First-principles data

[r²SCAN shifted to the HSE06 gap] AgAlSiS4 [I-4]: direct optical absorption onset E_onset at 1 μm⁻¹ = 4.29 eV, calculated onset–gap separation (E_onset − E_gap) = 0.26 eV, direct optical absorption onset E_onset at 10 μm⁻¹ = 4.79 eV, direct absorption coefficient at 589 nm = 0.00 per μm, η_max of an ideal 0.5 μm thick solar cell (direct transitions only) = 0.0 %
[r2SCAN] Ti2Co2Sn [R-3m]: modulus of the cobalt nuclear quadrupole coupling e²Qq/h = 4.05 MHz, maximum cobalt nuclear quadrupole resonance (NQR) frequency = 0.868 MHz, Sn-site Vzz = -2.95 ×10²¹ V/m², (Vxx − Vyy)/Vzz at the Sn site = 0.00
[r2SCAN] Ag2OF2 [C2/m]: elastic shear modulus = 4.5 GPa, modulus of elasticity in tension = 13.0 GPa, ν = 0.42, crystallographic density Dx = 5.77 g/cm³, bulk modulus under hydrostatic loading = 21.5 GPa, AU = 8.1
[r²SCAN+U] MgSnVF6 [P-31c]: V atomic magnetic moment μ(V) = 2.28 μ_B